Computed values

Task: estimate the DFT (r2SCAN) result for the complex of two phosphorus atoms replacing two copper atoms in copper [Fm-3m, cubic] (4.42 Å pair in a 108-site cell, parent sites 4.37 Å apart, 2 host atoms common to both first shells).
Answer: relaxation volume difference ΔΩ_rel (pair minus sum of isolated defects) 0.2 Å^3, maximum host-atom displacement 0.04 Å, P Bader charge -0.56 e, d_min(P-Cu) 2.50 Å and off-center displacement of P 0.03 Å

Task: estimate the DFT (r2SCAN) result for the Mo_Al-O_i pair in aluminum [Fm-3m, cubic] (supercell of 108 sites, pair distance 4.31 Å, 1 shared host neighbour, O with 4 neighbouring Al).
Answer: relaxation volume difference ΔΩ_rel (pair minus sum of isolated defects) 0.4 Å^3, maximum host-atom displacement 0.17 Å, Mo Bader charge -2.11 e, d_min(Mo-Al) 2.69 Å, off-center displacement of Mo 0.01 Å and O Bader charge -1.86 e